DFT results

C3H5N9 (space group P-1), under 1.5 GPa pressure | GAM | CBM effective mass 2.05 mₑ
Pd5TlSb (space group P4/mmm) | r2SCAN meta-GGA | average DOS within approximately ±0.2 eV of the Fermi level 0.186 states/eV per atom
TlMgSbBr6 (space group P-31c) | HSE06 hybrid DFT | density 4.247 g/cm^3 | average distance from each atom to its closest neighbor 2.778 Å | lattice constant a 7.102 Å | lattice parameter c 14.86 Å
LiLa2FeO6 (space group R-3), -1.5% uniaxial strain along [0001] | r2SCAN meta-GGA (remark: not the ground state) | directional harmonic mean hole mass ⟨1/m_h*⟩⁻¹ 1.325 mₑ | maximum local spin moment 2.454 Bohr magnetons | energy relative to the unstrained structure 1.816 meV per atom | σ_uniaxial (tensile > 0) -3.467 GPa
ordered W0.75Mo0.25N (space group Fdd2) | GGA-PBEsol | mean atomic volume 10.0 Å^3/atom
CuTlSe2 (space group P-4m2) | MACE-MPA-0 (machine-learned potential) (remark: without LO-TO splitting) | highest optical phonon frequency at Γ 164 1/cm
MnZnF4 (space group P-1) | HSE06 hybrid DFT (remark: not the ground state) | G_VRH 30.72 GPa | VRH-averaged elastic modulus E 82.83 GPa | maximum local spin moment 4.453 Bohr magnetons | Poisson's ratio (Voigt–Reuss–Hill average) 0.348 | longitudinal wave velocity of the polycrystalline aggregate 5.467 km s⁻¹ | polycrystalline shear wave velocity 2.639 km s⁻¹
C10H5ClO3 (space group P-1), at 2 GPa | PBEsol+D3(BJ) | calculated min. direct gap 2.106 eV
MoCrPt6 (space group P4/mmm), under biaxial strain of +1% in the (100) plane | r2SCAN meta-GGA | average DOS within approximately ±0.2 eV of the Fermi level 0.775 states/eV per atom | electron spin polarization in an energy window around E_F 47.07 % | maximum local spin moment 3.555 Bohr magnetons | energy relative to the unstrained structure 2.893 meV per atom | average in-plane normal stress (+ tensile, − compressive) 3.032 GPa
VGaF3 (space group Pm-3m), under biaxial strain of -2% in the (001) plane | r2SCAN0 | net magnetization 0.00 Bohr magnetons per atom
Nb2WReS8 (space group Pmm2), lattice fixed to that of Nb2WReSe8 | PBEsol+DMFT | max. long-lived d moment (PM state) 0.275 Bohr magnetons | largest instantaneous d-shell moment m_inst 1.695 Bohr magnetons | quasiparticle mass renormalisation 1.168
ordered Li0.5Na0.5PbCl3 (space group R3) | SevenNet-l3i5 (machine-learned potential) | mean atomic volume 28.0 Å^3/atom
Cd6SSeTe4 (space group Cm) | vdW-DF2 | B_0 20 GPa
Mo15Ru (space group Pm-3m) | PET-OMat-S (machine-learned potential) | mean atomic volume 15.7 Å^3/atom
ordered BiSbSe1.5Te1.5 (space group P2/m) | HLE16 | CBM effective mass 0.20 mₑ
Nb7Ru (space group Im-3m), +1.5% axial strain in the [001] direction | HSE06 hybrid DFT | calculated energy gap 0.00 eV